Simulation summary

With DFT (r2SCAN), we obtain for tetragonal Mo3Si4(1 0 7) (space group I4/mmm, #139) a vacuum work function of 4.62 eV. Calculations on the (10-13) surface of TbPt3Zn2 (space group P63/mmc) with DFT (r2SCAN) yield a vacuum work function of 4.03 eV. Calculations on the (102) surface of YWC2 (space group Pnma) with DFT (r2SCAN) yield a vacuum work function of 3.27 eV. With DFT (r2SCAN), we obtain for orthorhombic Zr3HgO(0 2 1) (space group Cmcm, #63) a vacuum work function of 4.10 eV. With r2SCAN+rVV10, we obtain for rhombohedral Ge3Te4(01-15) (space group R-3m, #166) a vacuum work function of 4.65 eV. With DFT (r2SCAN), we obtain for orthorhombic Ti3C(0 0 1) (space group Immm, #71) a vacuum work function of 3.35 eV. Calculations on the (201) surface of Ti2CrRh (space group P4/mmm) with DFT (r2SCAN) yield a vacuum work function of 3.71 eV. With DFT (r2SCAN), we obtain for rhombohedral Zr2IrAl3(20-25) (space group R-3m, #166) a vacuum work function of 3.97 eV.